DFT results

amorphous gallium zinc oxide with an atomic Ga:Zn ratio of 1:1, Ga atom (neighbours O at 1.86, 1.87, 1.88, 2.09 and 2.15 Å; nearest metal Zn at 2.90 Å; 2.61 Å from the defect) at interstitial H (charge +1; as a hydroxyl; nearest metals Ga at 2.4 Å, Zn at 2.6 Å, Zn at 2.6 Å, Ga at 2.6 Å and Zn at 2.7 Å)
functional: HSE06 on r²SCAN geometries
remark: such values missed their lab check; a learned potential made the glass
quadrupole coupling C_Q of ⁷¹Ga: 20.5 MHz
field-gradient asymmetry η: 0.14